First-principles data

HfTi3Ir2Al16 in No. 107 / PET-OMat-S (machine-learned potential) / B0 111 GPa
Cd2HgZn3S6 in No. 6 / MACE-MPA-0 (machine-learned potential) / shear modulus (VRH average) 21.05 GPa / Young's modulus (Voigt–Reuss–Hill average) 56.26 GPa / Poisson's ratio νH in the Hill approximation 0.336